Calculated properties

Calculations on the reaction [C5H5N]* + Ru(chd)(CO)3 → [C5H5N]Ru(chd)(CO)2* + CO (Ru(chd)(CO)3 = tricarbonyl(1,3-cyclohexadiene)ruthenium) at a full inhibitor layer of pyridine (bound by pyridine → pyridine*; 2.5 per nm²) on clean Ru(0001) surface (1.57 nm² periodic slab model) with r²SCAN+rVV10 yield a Bader charge of the reacting N atom at the transition state of -1.10 e, a Bader charge of the reacting Ru atom at the transition state of 0.81 e and a Bader charge of the reacting C atom at the transition state of 1.10 e.

Calculations on the reaction Zn(C2H5)2(g) + NH2* → NH(ZnC2H5)* + C2H6(g) (exchange with a surface group; the two bonds swap partners) at a surface Ga atom on otherwise bare GaN(10-10) (H on an adjacent N, 1.32 nm² surface cell) with r²SCAN+rVV10 (remark: the saddle covers only a later part of the step) yield a Bader charge of the reacting N atom at the transition state of -1.39 e, a Bader charge of the reacting H atom at the transition state of 0.32 e, a Bader charge of the reacting Zn atom at the transition state of 0.98 e and a Bader charge of the reacting C atom at the transition state of -0.37 e.

Calculations on the reaction NH3(g) → NH2* + H* (dissociative adsorption) at two neighbouring top atoms (bare C and bare C) on otherwise H-covered 4H-SiC(000-1) (0.98 nm² cell) with r²SCAN+rVV10 yield a Bader charge of the reacting N atom at the transition state of -1.04 e and a Bader charge of the reacting H atom at the transition state of 0.42 e.

Calculations on the reaction N-H* + Hf(MeCp)2Me2 → N-Hf(MeCp)2Me* + CH4 (Hf(MeCp)2Me2 = dimethylbis(methylcyclopentadienyl)hafnium) at a full inhibitor layer of acetic acid (bound by AcOH + NH2* → C2H3O2* + NH3; 4.3 per nm²) on amorphous Si3N4 with 4.3 NH2 and 4.3 NH per 100 Å² of surface (1.16 nm² periodic slab model) with r²SCAN+rVV10 (remark: one patch of a glass that a learned potential made; the slab has a lower form) yield a Bader charge of the reacting N atom at the transition state of -2.16 e, a Bader charge of the reacting H atom at the transition state of 0.30 e, a Bader charge of the reacting Hf atom at the transition state of 2.19 e and a Bader charge of the reacting C atom at the transition state of -0.42 e.